Crystal	Symmetry	Case	Functional	Result
CuAlSTe	Cc	(001) biaxial strain, ε = +2%	GW (G0W0@r²SCAN)	calculated minimum vertical band gap 2.117 eV
AlNb<sub>2</sub>B<sub>6</sub>	P6/mmm	-	HSE06	calculated band-gap energy 0.00 eV